{"formula": "SnCl₄ adsorbed on the α-quartz SiO₂ (0001) surface (9.7 geminal silanols nm⁻²)", "case": "coverage 0.70 per nm², intact", "xc": "ωB97M-V//r2SCAN+rVV10", "remark": "the same calculation in r2SCAN+rVV10 missed its lab check", "adsorption energy (negative if bound) [eV]": -0.64}